First-principles data

crystal & system & functional & remark & net s spin on the atom (in its PAW sphere) [electrons] \\
\hline
a-InGaZnO$_{4}$ (low density, 4.75 g/cc) & H atom (neighbours In at 2.30 Å (which has 5 O); nearest O at 2.24 and 2.29 Å) with the most spin in its sphere at interstitial H (charge 0; as H on metal; nearest metals In at 2.3 Å, In at 2.5 Å, In at 2.6 Å, Ga at 2.7 Å and In at 2.8 Å) & DFT (r2SCAN) & a learned potential made the glass; the structure isn't a minimum in HSE06; this form is never the stable one in HSE06 & 0.302 \\